Simulation summary

an adatom of Hf on free-standing monolayer 2H-MoS2; HSE06 (remark: the same atoms are lower as another defect; such sites, shapes and spins missed their lab check); distance from the Hf atom to its nearest neighbour, S (charge -1) 2.35 Å; height of the Hf atom above the sheet's outer atomic plane (charge -1) 0.39 Å; Bader charge of the Hf atom (charge -1) 1.67 e
Hf adatom on a freestanding 2H-WS2 monolayer; HSE06 (remark: the same atoms are lower as another defect; such sites, shapes and spins missed their lab check); distance from the Hf atom to its nearest neighbour, S (charge -1) 2.29 Å; height of the Hf atom above the sheet's outer atomic plane (charge -1) 1.00 Å; Bader charge of the Hf atom (charge -1) 1.46 e